Computed values

DFT-PBEsol run on Ra2TeH2, (101)-oriented film, slab thickness of about 8 Å, indexed in the ordered cell, H atoms nearest the surface replaced with Cl finished: electron affinity = 1.33 eV
r2SCAN+D4 run on layered antiperovskite Na4OI2(100) surface, 9.3 Å thick layer finished: ionization potential = 4.55 eV
evGW0@r2SCAN run on YInAlN3 (P21, monoclinic), neutral Al_Y, 36-site supercell finished: calculated widest gap near the Fermi level = 2.826 eV, calculated gap between filled and empty levels = 2.826 eV
DFT-r2SCAN run on Zr2TiPdNi3As4 (P1), neutral As vacancy (9-fold site), 33-atom cell, from the pure elements finished: formation energy = 3.37 eV
DFT-HSE06 run on ordered Mg1.5Zn0.5IrSi (P3m1, trigonal), Cd_Mg (next to 4 Ir, 4 Mg and 3 Si), 1 out of 12 finished: density of states within about 0.4 eV of the Fermi level = 0.199 states/eV per atom
HISS run on NiCuAl2 (Fm-3m, cubic) finished: calculated band gap = 0.00 eV
DFT-HSE06 run on Sc4Zr (I4/m, tetragonal) (remark: doubtful: it includes the strain energy of another functional's geometry) finished: formation energy = 0.05 eV/atom
rMS-RPBEl run on ScHfN2(11-20) surface (R-3m, rhombohedral), 9.5 Å thick layer finished: density of states within about 0.2 eV of the Fermi level = 0.425 states/eV per atom
HSE03 run on delafossite YbAgO2 finished: density of states within about 0.4 eV of the Fermi level = 0.689 states/eV per atom
r2SCAN+D4 run on Li2O (P42/mnm), (001) surface, 10.7 Å film finished: surface energy = 1.37 J/m2
DFT-PBEsol run on Ni3Al(100) surface (Pmmn, orthorhombic), 6.1 Å thick layer finished: density of states within about 0.2 eV of the Fermi level = 1.522 states/eV per atom
HISS+SOC run on MgNbOsGa (F-43m), (110) surface, 15.5 Å film (remark: doubtful) finished: work function = 4.34 eV